B3Al4NAs6 [Cm, monoclinic], In-on-B substitution (site 1 of 3), 1 out of 9; AM05 (remark: doubtful: it includes the strain energy of another functional's geometry); substitution energy E_sub -0.6 eV
InAlN2 [R3m], Pb substituting for Al, 1 in 7; PBEsol; substitution energy E_sub 4.3 eV
ordered In0.875Ga0.125Te0.125Se0.875 [P3m1, trigonal], As-on-Se substitution (site 4 of 7), 1 out of 28; MACE-MPA-0+D3(BJ) (machine-learned potential); substitution energy E_sub 1.4 eV
WZ aluminum arsenide, Ge-on-Al substitution, 1 out of 18; r2SCAN (remark: doubtful); substitution energy E_sub 2.0 eV
Mg3Zn5O8 [Cm], Al substituting for Zn (site 4 of 4), 1 in 10; PBE; substitution energy E_sub -2.5 eV
strontium stannate [Imma, orthorhombic], Cl-on-O substitution (3-fold site), 1 out of 24; WC (remark: doubtful: it includes the strain energy of another functional's geometry); substitution energy E_sub 2.7 eV
Ta2NbWC4 [P3m1], Zr substituting for Ta (site 2 of 2), 1 in 8; PBEsol; substitution energy E_sub -0.3 eV
InGaN2 [P3m1], Si substituting for N (next to 1 Ga and 3 In), under +0.75% of biaxial strain in the (0001) plane (on the ordered crystal's own axes), 1 in 18; MACE-MPA-0 (machine-learned potential); substitution energy E_sub 3.7 eV
HfZr3CN3 [Pmmm], W substituting for Hf, 1 in 4; PET-OMat-S (machine-learned potential); substitution energy E_sub 3.9 eV
β-tin telluride, Cu-on-Sn substitution, 1 out of 16; r2SCAN (remark: doubtful: the cells may differ in a second way, such as a distortion that only some of them made, so their differences needn't come from the stated change); substitution energy E_sub 0.3 eV
ordered Mg0.5Hg0.5S [R3m, rhombohedral], Ga-on-Mg substitution, 1 out of 7; PBE+D3(BJ) (remark: doubtful: it includes the strain energy of another functional's geometry); substitution energy E_sub 2.0 eV
t-hafnium oxide, N-on-O substitution, 1 out of 16; PBEsol; substitution energy E_sub 5.6 eV
FeV3Zr2 [R-3m, rhombohedral], Ti-on-Zr substitution, 1 out of 8; PBEsol; substitution energy E_sub 0.0 eV
Sc2Ge2Te5 [P-3m1, trigonal], Ca-on-Sc substitution, 1 out of 8; PET-OMat-S (machine-learned potential) (remark: doubtful: it includes the strain energy of another functional's geometry); substitution energy E_sub 0.0 eV
Mg5Au [R32], Pt substituting for Au, 1 in 4; rVV10 (remark: doubtful: it includes the strain energy of another functional's geometry); substitution energy E_sub -0.6 eV
ordered Sn0.5Si0.5C [I-42d, tetragonal], Ga-on-Sn substitution, 1 out of 8; PET-MAD-S 1.6 (machine-learned potential); substitution energy E_sub -0.4 eV
eta-MgZn2 [P63/mmc], In substituting for Mg, 1 in 12; PBEsol; substitution energy E_sub 0.7 eV
Cr2Rb3Cl9 [P63/mmc, hexagonal], W-on-Cr substitution, 1 out of 4; PET-OMat-S (machine-learned potential); substitution energy E_sub 2.0 eV
GaAl2N3 [P3m1], C substituting for N (site 5 of 6), 1 in 24; PBE; substitution energy E_sub 3.6 eV
CuPt-ordered InAs0.5Sb0.5, Ge-on-Sb substitution, 1 out of 7; PBEsol; substitution energy E_sub 0.6 eV
Al2CuIr [P63mc, hexagonal], Co-on-Ir substitution, 1 out of 8; PBE (remark: doubtful: it includes the strain energy of another functional's geometry); substitution energy E_sub 1.0 eV
Sn2CuAu [R3, rhombohedral], Ga-on-Au substitution (site 1 of 3), 1 out of 6; PET-MAD-S 1.6 (machine-learned potential); substitution energy E_sub 0.5 eV
Sn2Si4C5Ge [Pm, monoclinic], Al-on-Sn substitution (4-fold site), 1 out of 4; PET-MAD-S 1.6 (machine-learned potential); substitution energy E_sub -1.4 eV
KLaTi2O6 [P4/mmm], Ba substituting for K, 1 in 4; PET-OMat-S (machine-learned potential); substitution energy E_sub -1.9 eV
ordered Sc0.5In0.5N [P4/mmm, tetragonal], O-on-N substitution (next to 2 In and 4 Sc), 1 out of 16; LDA (remark: doubtful: it includes the strain energy of another functional's geometry); substitution energy E_sub -2.5 eV
AlGa2N2As [P3m1, trigonal], C-on-N substitution (next to 4 Ga), 1 out of 8; PBEsol; substitution energy E_sub 1.0 eV
zinc silicon nitride [P3m1, trigonal], Sb-on-Si substitution, at a (0001) biaxial strain of +1.2% (ordered structure's axes), site fraction 1/9; SevenNet-l3i5 (machine-learned potential); substitution energy E_sub 3.1 eV
indium monoselenide [Pnnm, orthorhombic], Pb-on-In substitution, 1 out of 16; PBEsol (remark: doubtful); substitution energy E_sub 0.4 eV
Zr4HfC2N3 [Cm, monoclinic], B-on-C substitution (next to 2 Hf and 4 Zr), 1 out of 6; r2SCAN; substitution energy E_sub 1.0 eV
Sc2YN3 [Pmmm, orthorhombic], Pb-on-Y substitution, 1 out of 4; r2SCAN (remark: doubtful: it includes the strain energy of another functional's geometry); substitution energy E_sub 6.5 eV
rock-salt magnesium oxide, Bi-on-Mg substitution, 1 out of 16; PBEsol; substitution energy E_sub 8.7 eV
AlGa3In2N6 [P3m1, trigonal], O-on-N substitution (site 3 of 6), 1 out of 24; PBEsol (remark: doubtful); substitution energy E_sub -1.5 eV